Compound; Functional; Remark; Migration energy of the Co–vacancy pair on Nb sites along [11̄0] [eV]; Migration energy of the Co–vacancy pair on Nb sites along [112̄] [eV]; Activation energy for migration of the Co interstitial or interstitialcy along [11̄0] [eV]; Activation energy for migration of the Co interstitial or interstitialcy along [112̄] [eV]
Co GB diffusion in bcc Nb (along the Σ3(111)[11̄0] STGB); r2SCAN; "this method missed its lab check; the interface's composition is only metastable; a lower structure of the clean boundary exists"; 1.84; 1.88; 1.81; 1.81